Simulation summary

An In atom (neighbours O at 2.09, 2.13, 2.16 and 2.20 Å; nearest metal Ga at 3.25 Å; 1.96 Å from the defect) with the most spin in its sphere at an O vacancy (charge +1; the missing O was bonded to 1 In and 2 Ga; nearest metals Ga at 1.8 Å, In at 2.0 Å, Ga at 2.5 Å, Ga at 3.4 Å and Ga at 3.5 Å) in a-InGaO (In:Ga = 1:5) was studied in HSE06 on r²SCAN geometries (remark: a learned potential made the glass), where its s-projected atomic spin population (PAW sphere) equals 0.145 electrons, its atomic p spin population (PAW sphere) equals 0.063 electrons and its local d spin magnetization in the PAW sphere equals 0.012 electrons.

Within r²SCAN+rVV10, one In atom on free-standing monolayer 1T-SnS2 with one S vacancy in the upper face (at the transition state for passing through) is found to have an E_def(sheet) of 3.57 eV.